Simulation summary

DFT (PBEsol) run on CdZn2S2Te [P3m1], (11-20) face, slab thickness = 8.1 Å finished: E_vac − E_CBM = 3.93 eV
PET-OMAD-S (machine-learned potential) run on Y8CTe3S3 [R-3m], neutral Te vacancy, 30-atom cell, from the pure elements finished: defect formation enthalpy ΔHf = 3.32 eV
DFT (PBEsol) run on Pd8InGa2 [Immm] finished: density of states within about 0.4 eV of the Fermi energy = 0.437 states/eV per atom, GH = 54.01 GPa, VRH Young's modulus = 146.4 GPa, Hill-averaged Poisson ratio = 0.355, isotropic aggregate VP = 4.681 km s⁻¹, transverse sound velocity vt of the polycrystalline aggregate = 2.220 km s⁻¹
r²SCAN+D3(BJ) run on Sc2GaAl2N5 [R3m], neutral Al vacancy (site 1 of 2), 40-atom cell finished: total spin moment per cell = 2.955 μB, maximum local spin moment = 0.471 μB